DFT results

When ZrCu$_{2}$Al (space group No. 194) is calculated with PBEsol, the mean atomic volume is 15.0 Å³ per atom.
We ran HSE06 on RePt$_{3}$ (space group No. 139) and found that its electronic density of states near the Fermi level (within about 0.2 eV) is 0.492 states/eV per atom, its mean Fermi speed is 6.849 10⁵ m/s, its polycrystalline shear modulus in the Voigt-Reuss-Hill approximation is 156.2 GPa, its Young's modulus (Voigt–Reuss–Hill average) is 404.8 GPa, its elastic stiffness constant C$_{11}$ is 478.4 GPa and its elastic stiffness constant C$_{12}$ is 266.9 GPa.
We ran WC on NaMnCl$_{3}$ (space group No. 148) and found that its net spin moment is 1.00 μB per atom.
When Be$_{3}$Cd$_{2}$Zn$_{2}$Se$_{7}$ (space group No. 160) is calculated with HSE06, the theoretical E$_{g}$ is 2.19 eV.
When Ag$_{7}$Sn (space group No. 225) is calculated with PBEsol (remark: without LO-TO splitting), the ω$_{max}$(Γ) is 172 cm-1.
When Fe$_{5}$Co (space group No. 65) is calculated with rev-vdW-DF2, the net spin moment is 2.34 μB per atom.
When CaLaTeSe (space group No. 160) is calculated with HSE06 (remark: doubtful: it includes the strain energy of another functional's geometry), the formation energy from the elements is -1.96 eV atom⁻¹.
When ordered HgS$_{0.5}$Se$_{0.5}$ (space group No. 122) is calculated with Stillinger-Weber (force field), the mean atomic volume is 26.6 Å³ per atom.